First-principles data

Task: estimate the LDA result for BaAlGaTe4 (#111).
Answer: computed bandgap energy 0.68 eV

Task: estimate the HSE06 result for Si6CSn2Ge3 (#5).
Answer: computed bandgap energy 0.49 eV

Q: What does MACE-MPA-0 (machine-learned potential) give for Al4NP2Sb (#115) ((110)-plane biaxial strain: +1.6%, cell clamped out of plane) (remark: without LO-TO splitting)?
A: The top zone-centre optical mode is 484 cm^-1.

Task: estimate the r2SCAN result for Gd2B (#166).
Answer: net spin moment 5.36 μ_B/atom

Task: estimate the r2SCAN+SOC result for TiVW2N2 (#44).
Answer: E_form -0.69 eV atom⁻¹

Q: What does PBEsol give for Sb5AlN3P3 (P3m1) (remark: doubtful: it relaxed to a cell whose proportions differ from the given one's by over 8%)?
A: The volume is 22.8 Å³ per atom.

Task: estimate the PBEsol result for GaAsO3 (#160).
Answer: static dielectric constant 10.1

Q: What does HSE06 give for In2Ga5N7 (I-4m2)?
A: The computed bandgap energy is 1.87 eV.